DFT results

(21-31)-oriented rhombohedral Zn2GeO4 surface, Zn-terminated, with Zn and O beneath, from the bulk band edges by DFT (r2SCAN) => ionization energy 7.41 eV
rhombohedral BaMo2(PO4)3 in R-3c by DFT (r2SCAN) => site moments (Mo) 1.40 μB
(1 0 2)-oriented monoclinic C12H6Li2O4 surface in P21/c, terminated by 2 H, with O beneath, from the bulk band edges by hybrid DFT (HSE06) => electron affinity 2.96 eV
TiRh in P4/mmm, (101) surface, ending in TiRh over TiRh by DFT (r2SCAN) => work function 4.26 eV
(0 0 1)-oriented orthorhombic Mg5Se4S surface in Immm, terminated by a half layer of MgSe, with MgSe beneath, from the bulk band edges by hybrid DFT (HSE06) => electron affinity 2.93 eV
YMnAlO5 in Pbam, (010) surface, ending in half a plane of Y over half a plane of O, half a plane of O, half a plane of Y and Al, from the bulk band edges by hybrid DFT (HSE06) => ionization energy 6.58 eV
(1 1 1)-oriented rock-salt TaC surface in Fm-3m, terminated by a half layer of Ta, with C beneath by DFT (r2SCAN) => surface energy 3.71 J/m2; vs experimental value: TaC (phase not stated): mean surface energy 1.29 J/m² (1373 K)
Nb2MoRh in P4/mmm, (100) surface, ending in half a plane of MoRh over 2 Nb by DFT (r2SCAN) => outer atoms move out from slab middle (Mo) -0.24 Å, outer atoms move out from slab middle (Rh) -0.33 Å
triclinic SrFe2(P2O7)2 in P-1 by r2SCAN+U => energy above hull 0.0 meV/atom, density 3.52 g/cm³
rhombohedral Te in R-3, substitutional Sb impurity by hybrid DFT (HSE06) => transition level above valence band (0/-1) 0.00 eV, transition level below conduction band (0/-1) 0.89 eV
monoclinic Cu2HfTe2S in C2/m, Cu-site vacancy, 4i site, fractional coordinates 0.29, 0, 0.58, growth regime where this defect forms most readily by r2SCAN with HSE06 band edges => formation energy with Fermi level at valence band top (charge 0) 0.23 eV, formation energy with Fermi level at valence band top (charge -1) 0.25 eV
(1 0 1)-oriented tetragonal BeSnSb2 surface in I-42d, terminated by a half layer of Sb, with Be beneath by r2SCAN+rVV10 => tensile surface stress averaged over directions 2.0 N/m
(1 1 1)-oriented fluorite-type CoSi2 surface, Si-terminated, with Co beneath by DFT (r2SCAN) => outer atoms move out from slab middle (Si) -0.11 Å
monoclinic TmMoO4F in C2/m, F on the O site, 4i Wyckoff site with reduced coordinates (0.26, 0, 0.45) by r2SCAN with HSE06 band edges (remark: further charges may be stable) => unpaired electrons (charge +1) 0.00, unpaired electrons (charge 0) 1
AgScP2S6 in P-31c by r2SCAN+rVV10 => layer thickness between outermost nuclei 3.34 Å, layer strain when freed 0.0 %, layer spacing in the crystal 6.46 Å, shortest contact between layers 3.71 Å
Ag2SnTeSe2 in Cmc21, Ag on Sn's site by r2SCAN+rVV10 with HSE06 band edges (remark: further charges may be stable) => unpaired electrons (charge 0) 1, unpaired electrons (charge -1) 2, unpaired electrons (charge -2) 1
(1 1 1)-oriented G-phase Nb6Ni16Si7 surface, terminated by 3 Ni, with Ni2Si4 beneath by DFT (r2SCAN) => work function 4.58 eV
(0 1 0)-oriented orthorhombic Bi2FeSbO8 surface in Cmmm, terminated by 2 O, with Bi2FeSbO4 beneath by DFT (r2SCAN) => tensile surface stress averaged over directions 1.0 N/m
monoclinic Mg2CdSe3 in Cc, Cd on the Se site, Wyckoff position 4a (0.37, 0.09, 0.12) by r2SCAN+rVV10 with HSE06 band edges => transition level above valence band (+3/+2) 0.01 eV, transition level below conduction band (+3/+2) 2.87 eV, transition level above valence band (+2/+1) 1.75 eV, transition level below conduction band (+2/+1) 1.14 eV, transition level above valence band (+1/0) 1.81 eV, transition level below conduction band (+1/0) 1.07 eV
SiS in Cmc21 by hybrid DFT (HSE06) => calculated layer band gap 1.11 eV
monoclinic ScAl3N4 in Cm, substitutional Mg impurity at the Al site, Wyckoff position 2a (0.24, 0, 0.9) by hybrid DFT (HSE06) => transition level above valence band (0/-1) 0.85 eV, transition level below conduction band (0/-1) 4.18 eV
Nb6InSb in Pm-3, (110) surface, ending in half a plane of InSb over 2 Nb by DFT (r2SCAN) => outer atoms move out from slab middle (Sb) -0.10 Å, outer atoms move out from slab middle (In) 0.04 Å
Cs3AlTe3 in P21/c, (100) surface, ending in Cs over CsTe by r2SCAN+rVV10 => outer atoms move out from slab middle (Cs) 0.14 Å
TlVO(SO4)2 in P212121, Cr on V's site by r2SCAN with HSE06 band edges (remark: further charges may be stable) => zero phonon line (electron capture at charge +1) 2.27 eV, relaxation energy (electron capture at charge +1) 0.79 eV, mean phonon energy (electron capture at charge +1) 89 meV, classical barrier to nonradiative capture (electron capture at charge +1) 0.69 eV, emission peak if radiative (electron capture at charge +1) 1.48 eV, emission width at 300 K (electron capture at charge +1) 0.65 eV
Zn2V1.5P0.5O7 in C2/m, random alloy by DFT (r2SCAN) => mixing energy -7.8 meV/atom, interaction parameter -0.230 eV per shared site, density 4.20 g/cm³, volume above Vegard's law 2.2 %
In4As3Se in I-42m, dilute Mn solute by r2SCAN+rVV10 (remark: it replaces In) => heat of solution at saturation -0.39 eV, change of volume -19.0 Å³ per solute atom, solute moment 4.2 μB
(1 1 0)-oriented rock-salt LuSe surface, LuSe-terminated, with LuSe beneath by DFT (r2SCAN) => tensile surface stress averaged over directions 1.6 N/m
(1 0 -1)-oriented monoclinic GaSi3C3N surface in Pm, Ga-terminated, with C beneath by DFT (r2SCAN) => work function 5.29 eV
(0 0 1)-oriented tetragonal Cd2SnSiP4 surface in I-4, terminated by a half layer of P, with CdSi beneath, from the bulk band edges by hybrid DFT (HSE06) => electron affinity 4.11 eV
chalcopyrite ZnSnN2, substitutional Ni impurity at the Sn site by r2SCAN with HSE06 band edges => zero phonon line (hole capture at charge 0) 0.66 eV, relaxation energy (hole capture at charge 0) 0.11 eV, emission peak if radiative (hole capture at charge 0) 0.55 eV, emission width at 300 K (hole capture at charge 0) 0.18 eV
(1 0 2)-oriented tetragonal LaZnSbO surface in P4/nmm, ZnO-terminated, with Sb beneath, from the bulk band edges by DFT (r2SCAN) => electron affinity 3.47 eV
(02-21)-oriented rhombohedral CuGeO3 surface in R-3, Cu-terminated, with O (out of CuO2), O (out of GeO2), O (out of GeO), Ge (out of GeO), GeO (out of GeO2), O, CuO (out of CuO2), Cu, O, O and GeO beneath by DFT (r2SCAN) => outer atoms move out from slab middle (Cu) -0.39 Å